Calculated properties

vdW-DF3-opt1 predicts that CaAgSI [R-3m] has a hole effective mass (harmonic mean over directions) of 1.037 m_0.
HSE06 hybrid DFT predicts that TiMoN2 [Pmmn] (remark: doubtful: it includes the strain energy of another functional's geometry) has an enthalpy of formation of -1.11 eV atom⁻¹.
DFT (PBEsol) predicts that LuVS4 [C2/c] has a bulk modulus of 84 GPa.
r2SCAN meta-GGA gives Au3 Mg2 Sc2 Zn1 [P4̄m2, #115] a lattice parameter a of 4.676 Å, a lattice parameter c of 6.640 Å, a density of 9.092 g/cm3 and a mean distance to the closest neighbouring atom of 2.865 Å.
HSE06 hybrid DFT gives Al3 Fe2 Ga1 Rh6 [I4mm, #107] an average DOS within approximately ±0.4 eV of the Fermi level of 0.252 states/eV per atom, a spin polarization near EF of -35.55 %, a maximum local spin moment of 3.695 μB and a FeRh₃Al₂–FeRh₃Ga₂ mixing energy (P4/mmm endmembers as reference) of 0.271 meV per atom.
DFT (PBEsol) gives Al3 Ir2 Ni1 Ti3 [P6̄2m, #189] a volume per atom of 14.5 Å³/atom.
HSE06 hybrid DFT predicts that Mo3 Ta2 W1 [Cmm2, #35] has a Debye temperature ΘD from the average sound velocity of 352.1 K.
SevenNet-l3i5 (machine-learned potential) gives LiLaCoAl2 [P4/mmm] a bulk modulus of 66 GPa.
DFT (PBEsol) gives Be2 Hg1 Mg1 Se4 [I4̄, #82] (with the lattice vectors of Be₂CdHgSe₄) a theoretical energy band gap of 1.61 eV.
GFN1-xTB (tight binding) predicts that As1 B2 P1 [P4̄m2, #115] has a theoretical energy band gap of 1.61 eV.
r2SCAN meta-GGA predicts that Li1 P1 Sr1 [P6̄m2, #187] has a lattice parameter a of 4.284 Å, a lattice parameter c of 4.249 Å, a density of 3.087 g/cm3, a mean distance to the closest neighbouring atom of 2.736 Å and an average nearest-neighbor distance around Sr (CN = 12) of 3.260 Å.
mBEEF predicts that ScZrRuCu [F-43m] (on the lattice of ScZrRuIr) (remark: doubtful) has an average Fermi velocity of 4.690 10⁵ m/s.
DFT-LDA gives Ni4Al3Ge [Im-3m] a theoretical energy band gap of 0.00 eV.
DFT (PBEsol) gives Al1 Ga1 Pd1 [F4̄3m, #216] a softest optical mode frequency at q = 0 (negative if unstable) of 179.5 1/cm and an electron mean free path at 300 K of 10.18 nm.
HSE06 hybrid DFT gives Ag1 Ba1 La1 S3 [Cmcm, #63] ([001] axis strained uniaxially by -3%) a volume per atom of 26.0 Å³/atom.
DFT (PBEsol) predicts that Ba3 O7 Sr4 [Immm, #71] (uniaxial ε_[001] = -3.6%, ε⊥ = 0) has an average high-frequency dielectric constant of 4.108 and an isotropically averaged refractive index n(λ → ∞) of 2.027.